{"compound": "Cs2SnF6", "space_group": "P-3m1", "method": "r2SCAN", "calculated Kane energy of the transition across the least direct gap [eV]": 0.00}
{"compound": "KAg3S2", "space_group": "Fd-3m", "method": "r2SCAN", "calculated Kane energy of the transition across the least direct gap [eV]": 0.00}
{"compound": "Na4ZnPCl3", "space_group": "No. 194", "method": "r²SCAN+rVV10", "calculated Kane energy of the transition across the least direct gap [eV]": 5.01}
{"compound": "Sn5O2(PO4)2", "space_group": "No. 5", "method": "r2SCAN", "calculated Kane energy of the transition across the least direct gap [eV]": 2.62}
{"compound": "KP2N3F2", "space_group": "No. 30", "system": "gap: HSE06, wavelength: 589, thickness: 500", "method": "r2SCAN", "calculated Kane energy of the transition across the least direct gap [eV]": 1.34}
{"compound": "Ba2AgPI2", "space_group": "No. 194", "method": "r²SCAN+rVV10", "calculated Kane energy of the transition across the least direct gap [eV]": 6.83}
{"compound": "intermetallic Fr2SnBi2", "space_group": "No. 66", "method": "r²SCAN+rVV10", "calculated Kane energy of the transition across the least direct gap [eV]": 0.18, "calculated height of the onset of absorption above the band gap [eV]": 0.36}
{"compound": "K22Si10O21", "space_group": "No. 1", "method": "r2SCAN", "calculated Kane energy of the transition across the least direct gap [eV]": 0.27}
{"compound": "CaIn2S4", "space_group": "P-3m1", "system": "gap: own, wavelength: 589, thickness: 500", "method": "r2SCAN", "calculated Kane energy of the transition across the least direct gap [eV]": 0.62}
{"compound": "sodium calcium tin antimonide (NaCa3SnSb)", "space_group": "No. 31", "system": "gap: G0W0, wavelength: 700, thickness: 500", "method": "r2SCAN", "calculated Kane energy of the transition across the least direct gap [eV]": 1.90}
{"compound": "alpha-As2Te3", "space_group": "C2/m", "method": "r2SCAN", "calculated Kane energy of the transition across the least direct gap [eV]": 2.74, "calculated height of the onset of absorption above the band gap [eV]": 0.15}
{"compound": "indium gallium selenide (InGaSe2)", "space_group": "No. 160", "method": "r2SCAN", "calculated Kane energy of the transition across the least direct gap [eV]": 2.19}
{"compound": "barium calcium molybdenum oxide (Ba3CaMoO7)", "space_group": "No. 11", "method": "r2SCAN", "calculated Kane energy of the transition across the least direct gap [eV]": 0.02}
{"compound": "WO2Cl2", "space_group": "No. 9", "method": "r²SCAN+D4", "calculated Kane energy of the transition across the least direct gap [eV]": 0.06}
{"compound": "strontium mercury rhenium oxide (Sr6HgRe12O48)", "space_group": "No. 89", "system": "gap: HSE06, wavelength: 420, thickness: 500", "method": "r2SCAN", "calculated Kane energy of the transition across the least direct gap [eV]": 0.05}
{"compound": "ScSCl", "space_group": "No. 59", "method": "r2SCAN", "calculated Kane energy of the transition across the least direct gap [eV]": 0.00}